crystal & system & functional & remark & perpendicular kinetic energy of the ejecting fragment, t = 231.67 fs [eV] & perpendicular kinetic energy of the ejecting fragment, t = 292.24 fs [eV] & perpendicular kinetic energy of the ejecting fragment, t = 370.09 fs [eV] \\
\hline
fluorinated monoclinic HfO2(-111), with 18.3 F per nm², then modified (O replaced by 2 F: 2.3 per nm²) & recoil ejection of HfF2 from the surface, kick along the outward normal to the group HfF2 as a whole, which has 5 Hf-F bonds to the surface and whose Hf lies 1.52 Å below the highest atom, 1.31 nm² cell at 0 K, one trajectory after a recoil of 10.04 eV, the departing fragment being the kicked atoms with any ligands that hung on them, less any that have broken away & r²SCAN molecular dynamics & may be off, as the trajectory didn't conserve energy well & 0.97 & 0.67 & 0.63 \\